Task: estimate the DFT-PBEsol result for InNbO₂S₂ (No. 4) (biaxially strained by +1.6% in the (001) plane).
Answer: lattice constant a 5.840 Å, lattice constant b 5.776 Å, lattice constant c 5.768 Å, density 5.218 g/cm³, mean distance to the nearest neighbour 2.170 Å and shortest distance from S to its first shell of neighbours 2.546 Å